First-principles data

At the r²SCAN + spin-orbit coupling + Boltzmann transport with a constant mean free path level, Ta2NiSe7 (tantalum nickel selenide) in C2/m (geometry optimized at the r²SCAN level, axis convention b < a < c) (remark: the same calculation in r2SCAN missed its lab check; without dispersion, so weakly bound layers or chains may lie too far apart; its Fermi surface is small, so slight doping could change this greatly; so anisotropic that a polycrystal's value can lie far from the mean) shows an apparent carrier density from the size of the mean Hall coefficient at 295 K of 0.192 ×10²² cm⁻³ and a Hall mobility at 295 K per nm of mean free path of 2.03 cm²/(V s).